When the band of the symmetric Mo-Cl stretch of Cl bonded to Mo (one mode per cell) at the reacting site before the step O-MoCl4* + BEt3 → O-MoEtCl3* + BEt2Cl (earlier: MoCl5 binds at O-H and loses Cl as HCl) on Q³ α-cristobalite SiO2(101) surface (4.9 SiOH nm⁻²) (computational cell 1.6 nm² in area) is calculated with DFT (PBEsol) (remark: such values missed their lab check in r2SCAN+rVV10; less sure, as it couples to atoms that were held), the harmonic wavenumber is 403 cm-1.